1. ZnZrTe2 (space group Amm2): r2SCAN meta-GGA average Bader volume per Zn atom 15.5 Å^3, average Bader volume per Zr atom 15.9 Å^3, average Bader volume per Te atom 32.2 Å^3
2. RbAgBiCl6 (space group C2): r²SCAN+rVV10 electric field gradient V$_{zz}$ at Bi 15.6 ×10²¹ V/m², η$_Q$(Bi) 0.38, absolute value of the nuclear quadrupole coupling constant of bismuth 159 MHz, highest nuclear quadrupole resonance frequency of bismuth 26.2 MHz
3. ZrRhGa (space group #189): r2SCAN meta-GGA absolute value of the nuclear quadrupole coupling constant of gallium 15.3 MHz, highest nuclear quadrupole resonance frequency of gallium 7.72 MHz
4. SnSO$_4$ (space group #2): r²SCAN+rVV10 electric field gradient V$_{zz}$ at Sn -16.4 ×10²¹ V/m², η$_Q$(Sn) 0.15, electric field gradient V$_{zz}$ at S -1.51 ×10²¹ V/m², η$_Q$(S) 0.62, absolute value of the nuclear quadrupole coupling constant of sulfur 2.53 MHz, highest nuclear quadrupole resonance frequency of sulfur 1.35 MHz
5. Sc$_6$GeTe$_5$ (space group #12): r2SCAN meta-GGA R at λ = 450 nm 31 %, R at λ = 550 nm 32 %, R at λ = 633 nm 28 %, R at λ = 650 nm 27 %
6. Ti$_3$Ni$_3$Pt$_2$ (space group #47): r2SCAN meta-GGA orbital-resolved DOS at E$_F$ for Ti 3d (eV⁻¹ per Ti atom) 0.81, orbital-resolved DOS at E$_F$ for Ni 3d (eV⁻¹ per Ni atom) 0.48, orbital-resolved DOS at E$_F$ for Pt 5d (eV⁻¹ per Pt atom) 0.20
7. CdAl$_4$P$_4$Se (space group #160): r2SCAN meta-GGA E(VB) − E(VB−1) 0.00 eV
8. KAg2 (space group P63/mmc): r2SCAN meta-GGA average Bader volume per K atom 19.9 Å^3, average Bader volume per Ag atom 26.2 Å^3
9. KNa$_3$Au$_2$As$_2$ (space group #6): r²SCAN shifted to the HSE06 gap long-wavelength index of refraction 3.17, electronic dielectric constant 10.1, index of refraction at 589 nm 2.98, birefringence Δn at long wavelengths 1.194, Δn at 589 nm 2.034, lowest photon energy with direct absorption coefficient α$_{dir}$ ≥ 1 μm⁻¹ 1.33 eV
10. InAlI$_4$ (space group #11): r²SCAN+rVV10 dE_g/dP -245 meV/GPa, computed band gap volume deformation potential 2.67 eV, computed logarithmic volume derivative of the minimum direct bandgap 2.67 eV, modulus of hydrostatic compression 10.9 GPa
11. Hf$_4$Ti$_2$In$_3$ (space group #12): r2SCAN meta-GGA computed band-gap energy 0.00 eV
12. LiCrSnCl6 (space group P-31c): r²SCAN+U E$_f$ -1.43 eV per atom
13. CaNiRhAs$_2$ (space group #129): r2SCAN meta-GGA real part of the dielectric constant at a wavelength of 633 nm -0.99, imaginary part of the dielectric function at 633 nm 19
14. LaY4Al (space group P4/mmm): r2SCAN meta-GGA electric field gradient V$_{zz}$ at La -3.83 ×10²¹ V/m², η$_Q$(La) 0.44, absolute value of the nuclear quadrupole coupling constant of lanthanum 19.1 MHz, highest nuclear quadrupole resonance frequency of lanthanum 4.01 MHz, electric field gradient V$_{zz}$ at Al -1.24 ×10²¹ V/m², η$_Q$(Al) 0.12
15. BaAgPS4 (space group I-4): r²SCAN + spin-orbit coupling r²SCAN energy gap with spin-orbit interaction 2.58 eV
16. K$_3$NS$_2$O$_6$·H$_2$O (space group #2): r²SCAN shifted to the HSE06 gap long-wavelength index of refraction 1.56, electronic dielectric constant 2.42, index of refraction at 589 nm 1.57, birefringence Δn at long wavelengths 0.023, Δn at 589 nm 0.025, Abbe number (ν$_d$) 75